First-principles data

RbTbCdTe₃ (Cmcm), neutral vacant Te site (Va(Te)) (4-fold site), supercell of 36 atoms by HSE06 (remark: not the ground state) -> total spin magnetic moment of the cell 36 Bohr magnetons, max. atomic spin moment ms 5.926 Bohr magnetons
In₅P₃S₃ (Pm), Pb at the In position (Pb(In)) (next to 1 P and 3 S), 1/15 substitution by vdW-DF2 (remark: doubtful: the moment doesn't fit the electron count, so bands are partly filled on this k-mesh) -> total spin magnetic moment of the cell 0.829 Bohr magnetons, max. atomic spin moment ms 0.129 Bohr magnetons
Na2Te3Mo3O16 (C2), neutral Li interstitial, 24-atom cell by r2SCAN+rVV10 -> total spin magnetic moment of the cell 1 Bohr magnetons
SrV₃O₇ (Pmmn), Au at the vanadium position (Au(V)) (10-fold site), Au doping level: 16.7% by r2SCAN+D3(BJ)-ATM -> total spin magnetic moment of the cell 4 Bohr magnetons, max. atomic spin moment ms 0.764 Bohr magnetons
Mg5VO6 (C2/m), neutral Mg vacancy (site 3 of 3), 36-atom cell by r2SCAN+D3(BJ) -> total spin magnetic moment of the cell 7 Bohr magnetons, max. atomic spin moment ms 1.968 Bohr magnetons
Pb₃SnS₃Se (R3m), neutral Pb-on-Se antisite (Pb(Se)), supercell of 32 atoms by r2SCAN+rVV10 (remark: doubtful: the moment doesn't fit the electron count, so bands are partly filled on this k-mesh) -> total spin magnetic moment of the cell 1.775 Bohr magnetons, max. atomic spin moment ms 0.434 Bohr magnetons
Hf₂PtS₆ (P-3m1), neutral vacant Hf site (Va(Hf)), supercell of 36 atoms by rVV10 (remark: doubtful: the moment doesn't fit the electron count, so bands are partly filled on this k-mesh) -> total spin magnetic moment of the cell 1.66 Bohr magnetons, max. atomic spin moment ms 0.262 Bohr magnetons
tetragonal HfO₂, Co at the Hf position (Co(Hf)), Co doping level: 6.25% by GGA-PBEsol -> total spin magnetic moment of the cell 5 Bohr magnetons, max. atomic spin moment ms 2.995 Bohr magnetons
Ga₃P₂As (P6₃mc), Hg at the Ga position (Hg(Ga)) (next to 1 As and 3 P), 1/24 substitution by GGA-PBEsol (remark: doubtful: the moment doesn't fit the electron count, so bands are partly filled on this k-mesh) -> total spin magnetic moment of the cell 0.549 Bohr magnetons, max. atomic spin moment ms 0.056 Bohr magnetons
KRhSe₂ (R3m), Mn at the Rh position (Mn(Rh)), Mn doping level: 14.3% by DD-r2SCANH -> total spin magnetic moment of the cell 4 Bohr magnetons, max. atomic spin moment ms 4.234 Bohr magnetons
Te₄O₉ (R-3), As at the Te position (As(Te)) (6-fold site), 1/8 substitution by r²SCAN (remark: doubtful) -> total spin magnetic moment of the cell 1 Bohr magnetons
RhCo2Ni3Al6 (Amm2), Pd substituting for Co (site 2 of 2), 1 in 4 by HSE06 (remark: doubtful) -> total spin magnetic moment of the cell 5.544 Bohr magnetons
TeO₃, N at the O position (N(O)) in a sheet, 1/24 substitution by r2SCAN+D3(BJ) -> total spin magnetic moment of the cell 1 Bohr magnetons, max. atomic spin moment ms 0.800 Bohr magnetons
zinc-blende CdSe (F-43m), Sn substituting for Se, 1 in 16 by r²SCAN -> total spin magnetic moment of the cell 2 Bohr magnetons, max. atomic spin moment ms 0.500 Bohr magnetons
BaZrSiO₅ (C2/c), neutral Ba-on-Zr antisite (Ba(Zr)), supercell of 32 atoms by r2SCAN+D3(BJ) -> total spin magnetic moment of the cell 2 Bohr magnetons, max. atomic spin moment ms 0.566 Bohr magnetons
NaScPb₂O₆ (R3), neutral vacant Pb site (Va(Pb)) (site 1 of 2), supercell of 30 atoms by LDA -> total spin magnetic moment of the cell 4 Bohr magnetons, max. atomic spin moment ms 1.062 Bohr magnetons
InSnVBr₆ (P312), Tl at the In position (Tl(In)), 1/6 substitution by LDA -> total spin magnetic moment of the cell 12 Bohr magnetons, max. atomic spin moment ms 2.418 Bohr magnetons
Al₆NP₄As (Pm), neutral vacant Al site (Va(Al)) (site 4 of 6), supercell of 48 atoms by MGGAC (remark: doubtful: the moment doesn't fit the electron count, so bands are partly filled on this k-mesh) -> total spin magnetic moment of the cell 1.962 Bohr magnetons, max. atomic spin moment ms 0.321 Bohr magnetons
hexagonal beta-CuCNS, Ta at the Cu position (Ta(Cu)), 1/8 substitution by HLE17 -> total spin magnetic moment of the cell 2.001 Bohr magnetons
ZnBi₂F₈ (C2/m), O at the F position (O(F)) (next to 1 Bi and 1 Zn), 1/32 substitution by r²SCAN -> total spin magnetic moment of the cell 1 Bohr magnetons, max. atomic spin moment ms 0.846 Bohr magnetons
In₂Ga₂P₃As (Amm2), neutral vacant P site (Va(P)) (site 2 of 2), supercell of 32 atoms by LDA (remark: doubtful: the moment doesn't fit the electron count, so bands are partly filled on this k-mesh) -> total spin magnetic moment of the cell 0.876 Bohr magnetons, max. atomic spin moment ms 0.219 Bohr magnetons
epsilon-FeSi (P213), P substituting for Si, 1 in 16 by r²SCAN (remark: doubtful: the moment doesn't fit the electron count, so bands are partly filled on this k-mesh) -> total spin magnetic moment of the cell 15.96 Bohr magnetons, max. atomic spin moment ms 1.419 Bohr magnetons
Ra₂LuSbO₆ (Fm-3m), neutral Lu self-interstitial (Luᵢ), supercell of 30 atoms by GGA-PBEsol (remark: doubtful) -> total spin magnetic moment of the cell 0.919 Bohr magnetons
wolframite-type MgWO₄, Y at the W position (Y(W)), 1/8 substitution by r2SCAN+rVV10 -> total spin magnetic moment of the cell 3 Bohr magnetons, max. atomic spin moment ms 0.727 Bohr magnetons
Ba₆Ni₅O₁₅ (R32), Ge at the Ni position (Ge(Ni)) (site 3 of 3), 1/5 substitution by r²SCAN -> total spin magnetic moment of the cell 2 Bohr magnetons, max. atomic spin moment ms 1.640 Bohr magnetons
Mg₂ZrTiO₆ (P4mm), vanadium at the Ti position, 1/4 substitution by SCAN+rVV10 -> total spin magnetic moment of the cell 0.999 Bohr magnetons, max. atomic spin moment ms 0.991 Bohr magnetons
wolframite-type InNbO₄, Ag at the In position (Ag(In)), 1/4 substitution by GGA-PBEsol -> total spin magnetic moment of the cell 1.982 Bohr magnetons, max. atomic spin moment ms 0.718 Bohr magnetons
ScAg₂CoF₇ (Imma), Cl at the F position (Cl(F)) (next to 1 Sc), 1/28 substitution by r2SCAN+rVV10 (remark: not the ground state) -> total spin magnetic moment of the cell 12 Bohr magnetons, max. atomic spin moment ms 2.693 Bohr magnetons
SrRuOsO₆ (P312), N at the O position (N(O)), N doping level: 5.56% by GGA-PBEsol (remark: doubtful: the moment doesn't fit the electron count, so bands are partly filled on this k-mesh) -> total spin magnetic moment of the cell 0.779 Bohr magnetons, max. atomic spin moment ms 0.767 Bohr magnetons
KBe₄As₃ (P4/mmm), neutral vacant As site (Va(As)) (8-fold site), supercell of 32 atoms by HSE06 (remark: doubtful) -> total spin magnetic moment of the cell 1 Bohr magnetons
YAP (YAlO₃), P at the O position (P(O)) (4-fold site), P doping level: 4.17% by PBEsol+SOC -> total spin magnetic moment of the cell 1 Bohr magnetons, max. atomic spin moment ms 0.298 Bohr magnetons, max. abs. orbital moment on a single atom 0.004 Bohr magnetons
Ba₂ZrTiO₆ (P4mm), Sc at the Ti position (Sc(Ti)), 1/4 substitution by r2SCAN+rVV10 -> total spin magnetic moment of the cell 0.942 Bohr magnetons, max. atomic spin moment ms 0.122 Bohr magnetons